Calculated properties

Q: What does GGA-PBE give for NiIn2 [I4/mcm]?
A: The formation energy is -0.12 eV per atom.